Computed values

r2SCAN+D4 predicts that thallium(I) oxide (Tl2O) [R-3m] has a theoretical minimum direct band gap of 0.98 eV.